DFT results

r2SCAN gives Mo2Si (space group I4/mcm) an electronic density of states near the Fermi level (within about 0.2 eV) of 0.722 states/eV per atom. HSE03 predicts that Au8Al (space group I4/mmm, No. 139) (remark: doubtful) has an electronic density of states near the Fermi level (within about 0.2 eV) of 0.284 states/eV per atom. PBEsol predicts that SnSiGe2 (space group R3m, No. 160) (+3% equibiaxial strain in (0001)) has an electronic density of states near the Fermi level (within about 0.2 eV) of 0.068 states/eV per atom, a strain energy Es of 18.16 meV per atom and a mean in-plane stress σ∥ (positive = tensile) of 3.822 GPa. PBEsol gives SrZn2Bi2 (space group P-3m1, No. 164) an electronic density of states near the Fermi level (within about 0.2 eV) of 0.077 states/eV per atom, a C11 of 73.18 GPa, a C12 of 29.16 GPa, a C13 of 25.51 GPa, a C33 of 61.11 GPa and a C44 of -10.90 GPa. PBEsol predicts that TaCo2B4 (space group Immm) has an electronic density of states near the Fermi level (within about 0.2 eV) of 0.277 states/eV per atom, an arithmetic mean of the Voigt and Reuss shear moduli of 207.8 GPa, a VRH-averaged elastic modulus E of 511.5 GPa, a Hill-averaged Poisson ratio of 0.231, a speed of sound (longitudinal, polycrystalline) of 7.783 km/s and a polycrystalline shear wave velocity of 4.605 km/s. PBEsol gives rock-salt HfC (space group Fm-3m) an electronic density of states near the Fermi level (within about 0.2 eV) of 0.144 states/eV per atom, a direction-averaged ωp of 3.559 eV and a ρ0λ averaged over transport directions of 26.97 10⁻¹⁶ Ω m². rev-vdW-DF2 predicts that Ni5SbTe2 (space group I4/mmm, No. 139) (at a pressure of 8 GPa) has an electronic density of states near the Fermi level (within about 0.2 eV) of 0.687 states/eV per atom. vdW-DF-cx predicts that NbWS4 (space group Amm2, No. 38) has an electronic density of states near the Fermi level (within about 0.2 eV) of 0.438 states/eV per atom. r2SCAN gives tetragonal YSi2 (+3% biaxial strain parallel to (110), zero out-of-plane strain) an electronic density of states near the Fermi level (within about 0.2 eV) of 0.401 states/eV per atom, a strain energy Es of 21.01 meV per atom and a mean in-plane stress σ∥ (positive = tensile) of 5.450 GPa. HISS predicts that orthorhombic Ag3Sn (uniaxially strained by -1.5% along [010]) (remark: doubtful) has an electronic density of states near the Fermi level (within about 0.2 eV) of 0.208 states/eV per atom. PBEsol predicts that hexagonal close-packed Ti (uniaxially strained by +1% along [11-20]) has an electronic density of states near the Fermi level (within about 0.2 eV) of 1.137 states/eV per atom, an average vF of 2.678 10⁵ m/s, a strain energy Es of 0.816 meV per atom and a uniaxial stress σ (positive in tension) of 1.317 GPa. PBEsol predicts that CrRh (space group P4/mmm, No. 123) has an electronic density of states near the Fermi level (within about 0.2 eV) of 0.886 states/eV per atom, an average vF of 4.290 10⁵ m/s, an arithmetic mean of the Voigt and Reuss shear moduli of 166.8 GPa, a VRH-averaged elastic modulus E of 420.3 GPa, a C11 of 604.5 GPa and a C12 of 80.70 GPa. HSE06 gives InAl2P2Bi (space group P3m1, No. 156) (remark: doubtful) an electronic density of states near the Fermi level (within about 0.2 eV) of 0.254 states/eV per atom. rSCAN predicts that CdZrIrNi (space group F-43m, No. 216) has an electronic density of states near the Fermi level (within about 0.2 eV) of 0.614 states/eV per atom and an average vF of 4.573 10⁵ m/s. AM05 gives TaZrC2 (space group Pmmn, No. 59) (keeping the TaNbC2 lattice) an electronic density of states near the Fermi level (within about 0.2 eV) of 0.264 states/eV per atom. Experimentally, unstrained MnNi3 (Pm-3m) has an ordered moment of 3.2 μB (for Mn, ordered alloy). LDA (VWN) gives L12 MnNi3 (uniaxially strained by -2% along [110]) an electronic density of states near the Fermi level (within about 0.2 eV) of 1.296 states/eV per atom, an average vF of 2.149 10⁵ m/s, a spin polarization near the Fermi level of 16.87 % and a largest local magnetic moment (spin contribution) of 2.934 μB. WC gives Ti2PtSi2 (space group P4/mbm, No. 127) an electronic density of states near the Fermi level (within about 0.2 eV) of 0.626 states/eV per atom. PBEsol gives Hf2Co (space group I4/mcm, No. 140) an electronic density of states near the Fermi level (within about 0.2 eV) of 1.054 states/eV per atom, an arithmetic mean of the Voigt and Reuss shear moduli of 33.00 GPa, a VRH-averaged elastic modulus E of 91.92 GPa, a C11 of 197.1 GPa, a C12 of 174.8 GPa and a C13 of 83.92 GPa. HISS+SOC predicts that Sc2SiSe (space group P4/mmm, No. 123) has an electronic density of states near the Fermi level (within about 0.2 eV) of 0.141 states/eV per atom. HSE06 gives BaLa2Zn3 (space group P4/mmm, No. 123) an electronic density of states near the Fermi level (within about 0.2 eV) of 0.629 states/eV per atom. rev-vdW-DF2 gives AgPt2Zn (space group I-4m2, No. 119) an electronic density of states near the Fermi level (within about 0.2 eV) of 0.558 states/eV per atom and an average vF of 4.563 10⁵ m/s. r2SCAN gives Ir2Ni (space group P-3m1, No. 164) (uniaxially strained by +2% along [11-20]) an electronic density of states near the Fermi level (within about 0.2 eV) of 1.094 states/eV per atom, an average vF of 4.435 10⁵ m/s, a spin polarization near the Fermi level of -21.89 %, a largest local magnetic moment (spin contribution) of 0.550 μB, a strain energy Es of 7.481 meV per atom and a uniaxial stress σ (positive in tension) of 8.739 GPa. PBEsol gives WPd3 (space group I4/mmm, No. 139) (at a pressure of 5 GPa) an electronic density of states near the Fermi level (within about 0.2 eV) of 0.639 states/eV per atom and an average vF of 4.010 10⁵ m/s. HSE06 predicts that Pd7Ga (space group Fm-3m, No. 225) has an electronic density of states near the Fermi level (within about 0.2 eV) of 0.942 states/eV per atom.